Computed values

Within PBEsol on HSE06 geometries, a pair made of a boron atom occupying a gallium lattice site and a lithium atom occupying a gallium lattice site in wurtzite gallium nitride (charge -1, spin 1/2, about C1 symmetry, nucleus: N with 1 B at 1.65 Å and 3 Ga at 2.00 to 2.01 Å, 2.51 Å from the atom with the most spin) is found to have a ¹⁴N Fermi contact hyperfine constant of 13.0 MHz, a ¹⁴N anisotropic hyperfine constant b (A∥ = a + 2b) of 4.42 MHz, an e²Qq/h (¹⁴N) of 0.86 MHz and an atomic spin population (Voronoi partitioning) of 0.086 electrons.
Within HSE06 hybrid DFT, a pair made of an oxygen atom occupying a nitrogen lattice site and a silicon atom occupying an aluminum lattice site in wurtzite aluminum nitride (charge +1, spin 1/2, about Cs symmetry, nucleus: N with 1 Si at 1.78 Å and 3 Al at 1.92 to 1.95 Å, 1.78 Å from the atom with the most spin, mean of 2 alike) (remark: this charge is never the stable one) is found to have a ¹⁴N Fermi contact hyperfine constant of 22.8 MHz, a ¹⁴N anisotropic hyperfine constant b (A∥ = a + 2b) of 2.86 MHz, an e²Qq/h (¹⁴N) of 1.03 MHz, a quadrupolar asymmetry parameter η_Q of 0.17, an atomic spin population (Voronoi partitioning) of 0.060 electrons and a site-projected net spin of s character (PAW sphere) of 0.007 electrons.